Within r²SCAN, tetragonal Sr2CaAl (P4/mmm) is found to have an interband imaginary permittivity ε″ at 3 eV of 5.0 and an interband imaginary permittivity ε″ at 5 eV of 3.1.